B12Se6S12 (R-3, #148)
functional: r2SCAN+rVV10
net magnetization: 0.0 μB/atom

FeGa2Sn (P-421m, #113)
functional: r2SCAN meta-GGA
remark: the magnetic order is undecided
net magnetization: 0.3 μB/atom

CuAl3O6 (Ia-3, #206)
functional: r2SCAN meta-GGA
net magnetization: 0.0 μB/atom

ZrNiCu2 (Pmc21)
functional: r2SCAN meta-GGA
net magnetization: 0.0 μB/atom

ZrVTe4 (P-1, #2)
functional: r2SCAN+rVV10
net magnetization: 0.4 μB/atom

Ag3Sn2Te5 (R-3m)
functional: r2SCAN+rVV10
net magnetization: 0.0 μB/atom

Fe6SeO12 (R-3, #148)
functional: r2SCAN meta-GGA
net magnetization: 0.0 μB/atom

Y8Si (C2/m, #12)
functional: r2SCAN meta-GGA
net magnetization: 0.0 μB/atom

LaGe3N5 (P21/c, #14)
functional: r2SCAN meta-GGA
net magnetization: 0.0 μB/atom

Cu2Au5Al (Pbam)
functional: r2SCAN meta-GGA
net magnetization: 0.0 μB/atom

Cr3V5O12 (I213, #199)
functional: r2SCAN+U
remark: the magnetic order is undecided
net magnetization: 0.9 μB/atom

NbV2O6 (P21, #4)
functional: r2SCAN+U
remark: the magnetic order is undecided
net magnetization: 0.0 μB/atom

Hf2V2C3 (C2/m)
functional: r2SCAN meta-GGA
net magnetization: 0.0 μB/atom

LiV4Co2B12 (Immm, #71)
functional: r2SCAN meta-GGA
net magnetization: 0.0 μB/atom

Sr2CaPbO (P4/mmm)
functional: r2SCAN+rVV10
net magnetization: 0.0 μB/atom

Ca2MgFeSi4O12 (C2, #5)
functional: r2SCAN+U
net magnetization: 0.0 μB/atom